Simulation summary

bare Cu(100) surface, ordered monolayer of the thiol C8H18S (R-SH → RS* + ½ H2, R = octyl), 5.26 molecules/nm², 2 per cell by BEEF-vdW on rev-vdW-DF2 geometries (remark: not checked against measurements; without the metal adatoms that real thiolates bind) => per-molecule reaction energy ΔE<sub>r</sub> (from the uncoated surface and gaseous reactant, ΔE<sub>r</sub> < 0 favorable) -1.36 eV